First-principles data

formula  symmetry  system  theory  remark  surface energy γ [J/m²]
ThPd2Ge2(1 0 0) surface  I4/mmm, No. 139  8.5 Å film  MACE-MPA-0 (machine-learned potential)  -  1.25
YAgCu(1 1 0) surface  I4mm, No. 107  12.5 Å film  LDA (VWN)  doubtful: it includes the strain energy of another functional's geometry  1.20
Y2SiSe(1 1 0) surface  I41/amd, No. 141  8.1 Å film  r2SCAN meta-GGA  -  1.35
Cd2HgO3(11-20) surface  R-3m, No. 166  5.1 Å film  r²SCAN+rVV10  -  0.97
RaCa2As2  P-3m1  (11-20) surface, 9.7 Å film  HISS  doubtful: it includes the strain energy of another functional's geometry  0.71
LaCuIrGe2(1 0 0) surface  I-4m2, No. 119  8.3 Å film  r2SCAN meta-GGA  -  1.15
PdNi4Cu4(1 1 0) surface  I4/mmm, No. 139  10.7 Å film  EAM (force field)  -  1.76
Ti3C2N(0 1 0) surface  Immm, No. 71  10.6 Å film  r2SCAN meta-GGA  -  1.61
Ag2Cu7(11-20) surface  P-31m, No. 162  4.6 Å film  PET-OMat-S (machine-learned potential)  -  1.28
YRh2GaSi  P4/nmm  (100) surface, 6.1 Å film  r2SCAN meta-GGA  -  1.61
Pt2CuIn(1 0 0) surface  I4/mmm, No. 139  8.1 Å film  r2SCAN meta-GGA  -  1.65
Sn2HgBi2(0 0 1) surface  P-1, No. 2  11.5 Å film  HSE12  doubtful: it includes the strain energy of another functional's geometry  0.39
TaIrSi(1 1 0) surface  Pnma, No. 62  8.1 Å film  r2SCAN meta-GGA  -  2.92
TiTaMn(1 1 0) surface  I4mm, No. 107  10.7 Å film  BEEF-vdW  doubtful: it includes the strain energy of another functional's geometry  2.42
Hf2S3(0 1 0) surface  C2/m, No. 12  21.2 Å film  r2SCAN meta-GGA  -  0.76
LuH2O2Cl(0 1 0) surface  P21/m, No. 11  6.9 Å film  DFT (PBEsol)  -  0.56
ordered Ba0.25Sr0.75S(1 1 0) surface  P4/mmm, No. 123  6.1 Å film  PBEsol+D3(BJ)  doubtful: it includes the strain energy of another functional's geometry  0.66
RbNa2Bi(1 1 0) surface  Fm-3m, No. 225  16.9 Å film  DFT (PBEsol)  -  0.31
Zr8Au(1 0 0) surface  I4/mmm, No. 139  19.1 Å film  HSE06 hybrid DFT  doubtful: it includes the strain energy of another functional's geometry  1.80
KNaC2  Pnma  (010) surface, 5.4 Å film  r²SCAN+D3(BJ)-ATM  -  0.50
SrRuPF(1 0 0) surface  P4/nmm, No. 129  8.0 Å film  HISS  doubtful: it includes the strain energy of another functional's geometry  1.33
Sr2YCu3O6(1 0 1) surface  P4/mmm, No. 123  3.6 Å film  MACE-MPA-0 (machine-learned potential)  -  0.65
YRh2Zn4(1 0 0) surface  P42/mnm, No. 136  11.0 Å film  r2SCAN meta-GGA  -  1.64
Al2SiSe(1 1 0) surface  I-42d, No. 122  6.0 Å film  HSE06 hybrid DFT  doubtful: it includes the strain energy of another functional's geometry  0.82